NiP2Se6 (C2) by r²SCAN+rVV10 => hole mass (at 2° from a) 0.44 m_e, hole mass (along b) 1.2 m_e, hole mass (at 2° from the normal to the ab plane) 3.8 m_e
C14H14N2O4 (P-1) by r²SCAN+rVV10 => hole mass (at 2° from [110]) 7.2 m_e, hole mass (at 9° from [1−10]) 47 m_e